Compound, Space group, Case, Theory, Remark, Result
Cs6OTe2, P-3m1, -, TASK, -, calculated lowest direct band-gap energy E_dir 3.999 eV
Y5ScN6, C2/m, -, r²SCAN, -, unit-cell parameter a 5.923 Å; b-axis length 10.26 Å; unit-cell parameter c 5.920 Å; D_calc 5.615 g cm⁻³; nearest-neighbor distance averaged over all atoms 2.383 Å; angle β between the conventional lattice vectors a and c 109.5 degrees
PbAt2, P63mc, -1.2% uniaxial strain along [11-20], mTASK, -, calculated bandgap energy 2.97 eV
SrAu2MgSn, I-4m2, -, PET-MAD-S 1.6 (machine-learned potential), -, B0 67 GPa
Zn5Se2Te3, I-4m2, -, PBEsol, without LO-TO splitting, maximum zone-center phonon frequency (no LO-TO splitting) 218 1/cm
BaTa2O6, #162, "ε_biax = +3% in the (11-20) plane, all other strains zero", r²SCAN, without LO-TO splitting, maximum zone-center phonon frequency (no LO-TO splitting) 750 1/cm
K3TlBr4, #221, -, TASK, -, electron effective mass 0.44 m0
Y2PtCd, #225, -, LDA, -, atomic volume 21.7 A^3/atom
Ba2ZrSnO6, #225, at 4 GPa, r²SCAN, -, atomic volume 14.2 A^3/atom
ScMnNiRh, Pmmm, -, HSE12s, -, DOS within ~0.4 eV of EF 0.172 states/eV per atom; spin polarisation of the electronic states near the Fermi level 37.50 %; max. Γ phonon freq. (computed cell) 294.4 1/cm; maximum local spin moment 4.353 Bohr magnetons
LuHCl, R-3m, -, HSE06+D3(BJ), -, calculated bandgap energy 0.00 eV
Mg3Zr, Cmmm, -, BLYP, -, DOS within ~0.2 eV of EF 0.822 states/eV per atom; Fermi-surface average of vF 3.583 10⁵ m/s
BaAg3Si, #107, -, PBEsol, -, lowest Γ-point phonon frequency excluding acoustic modes (imaginary reported as negative) 23.23 1/cm
AgCuAl4, #124, with the lattice vectors of IrCuAl4, HSE06, -, DOS within ~0.4 eV of EF 0.301 states/eV per atom
NiSnSb, #216, -, HSE06, -, E_f -0.13 eV/atom
BeZn4Se4Te, #44, -, GW (G0W0 from HSE06), -, calculated lowest direct band-gap energy E_dir 2.763 eV
Ba2La2O2S3, #12, -, DSH+SOC, -, calculated bandgap energy 3.90 eV
Li2CaMgBrCl5, P1, -, r²SCAN, doubtful, electron effective mass 1.24 m0
Hf2TiZr6Ag3, Cmmm, +1.5% biaxial strain in the (001) plane, HSE06, -, calculated bandgap energy 0.00 eV
Ga2AlN3, #156, [0001] axis strained uniaxially by +1.5%, r²SCAN, -, unit-cell parameter a 3.146 Å; unit-cell parameter c 7.843 Å; D_calc 5.149 g cm⁻³; nearest-neighbor distance averaged over all atoms 1.924 Å; minimum distance from Ga to its nearest neighbors 1.943 Å; maximum first-shell Ga–neighbour separation r_max 1.981 Å
Ba3Be3AsP2H3, #146, -, LDA, -, calculated bandgap energy 1.31 eV
TaMoVCrC2, #99, -, PBEsol, -, DOS within ~0.2 eV of EF 0.523 states/eV per atom
Y3AsSe2, #12, -, PET-OMAD-S (machine-learned potential), -, atomic volume 23.2 A^3/atom
beta-BeO, -, [001] axis strained uniaxially by +1%, Tersoff (force field), -, "strain energy Es 1.149 meV atom⁻¹; σ (uniaxial, tension positive) 4.628 GPa"